DFT results

Si<sub>6</sub>C<sub>3</sub>Sn<sub>2</sub>Ge (Fmm2)
functional: HSE06
formation energy per atom: 0.41 eV per atom

BaSrTiS<sub>4</sub> (P2<sub>1</sub>/m)
functional: WC
remark: doubtful: it includes the strain energy of another functional's geometry
formation energy per atom: -1.85 eV per atom